First-principles data

According to HISS, an O vacancy with added H near the interface of amorphous Al2O3 on amorphous InGaZnO4 (2.4 Å into the amorphous InGaZnO4 from interface 1) (remark: one site in one model; shallow levels aren't counted; the passivant doesn't stay bonded at the defect; a nearby site is lower; a lower state of another sort isn't counted; includes a wider rearrangement of the stack) has an equilibrium trap charge state with EF at Ev of a-InGaZnO4 of 3 e and a thermodynamically stable charge state for EF at the a-InGaZnO4 CBM of 1 e.